Task: estimate the r2SCAN+rVV10 result for a neutral Mo-on-Te antisite defect (MoTe) (site 5 of 6) in WMo₃Se₂Te₆ [#8] (supercell size: 24 atoms, reference: pure elements).
Answer: ΔEf 4.32 eV

Task: estimate the r2SCAN result for BaSrPtGe [#160].
Answer: V/N 36.5 Å³/atom

Task: estimate the r2SCAN+rVV10 result for Zr₃Ru₂Si₄ [#12].
Answer: density of states N(E) averaged over approximately EF ± 0.4 eV 0.469 states/eV per atom

Task: estimate the SG4 result for a neutral Cu monovacancy (VCu) (next to 5 Al, 2 Cu and 3 Pt) in Pt₂Cu₃Al₄ [#10] (36-atom supercell).
Answer: density of states N(E) averaged over approximately EF ± 0.4 eV 0.372 states/eV per atom

Task: estimate the PBEsol result for MgInSiN₃ [#9].
Answer: CBM effective mass 0.28 m0

Task: estimate the rev-vdW-DF2 result for InSbTe₃ [#10].
Answer: enthalpy of formation -0.19 eV per atom

Task: estimate the MACE-MPA-0 (machine-learned potential) result for a Zn dopant on a Mg site (ZnMg) in MgScIrPt [#99] (1 out of 8).
Answer: substitution energy 0.48 eV

Task: estimate the r2SCAN+SOC result for the (010) surface of Sr3InAlSi2 [Imm2] (11.9 Å film).
Answer: density of states N(E) averaged over approximately EF ± 0.2 eV 0.407 states/eV per atom

Q: What does HSE06 give for an As dopant on a Sn site (AsSn) in L12 Pd₃Sn [#221] (1 out of 8)?
A: The computed energy of the lowest unoccupied state relative to the highest occupied state is 0.000 eV.

Q: What does HSE06 give for a S dopant on a Se site (SSe) in MgCu₂SnSe₄ [#111] (1 out of 16) (remark: doubtful: the average over energy may be far from the value at the Fermi level itself, and can even change the other way)?
A: The density of states N(E) averaged over approximately EF ± 0.4 eV is 0.032 states/eV per atom.

Q: What does TASK give for a Mg₂CdSe₃(010) slab [#9] (6.3 Å thick film)?
A: The computed minimum direct band gap is 3.845 eV.

Q: What does r2SCAN give for a BaTiS₄(001) slab [#15] (11.1 Å thick film)?
A: The E_vac − E_CBM is 3.90 eV.